Calculated properties

At the HSE06 level, Ge on Sb's site in Al4Sb3As [P-43m] (an ordered alloy) shows a nearest-neighbour distance dNN of Ge (neighbour: Al), charge 0 of 2.49 Å and a Δr(Ge) from the lattice site, q = 0 of 0.04 Å.